DFT results

At the HSE06 hybrid DFT level, a Ta-for-Hf substitution (TaHf) in polar orthorhombic HfO2 [Pca2_1] (charge -1, spin 1, about C1 symmetry, nucleus: Hf with 7 O at 2.05 to 2.23 Å, 3.42 Å from the atom with the most spin, mean of 2 alike) (remark: hardly checked against measurements for such a metal; the electron may be partly the host's own; the isotropic part lacks core polarization) shows a smallest-magnitude principal value of the ¹⁷⁷Hf hyperfine tensor of 7.56 MHz, a ¹⁷⁷Hf HFC principal value A_ii (second largest in magnitude) of 8.10 MHz and a largest-magnitude principal value of the ¹⁷⁷Hf hyperfine tensor of 8.42 MHz.